DFT results

DFT (LDA) run on NbTaN2 in P-6m2, #187 (remark: doubtful: it includes the strain energy of another functional's geometry) finished: energy relative to the Amm2 order with 58% unlike pairs = -0.264 meV/atom